Simulation summary

According to r²SCAN+rVV10, AmLiFr2I6 in Fm-3m, no. 225 has a magnetic moment per atom of 0.60 Bohr magnetons per atom.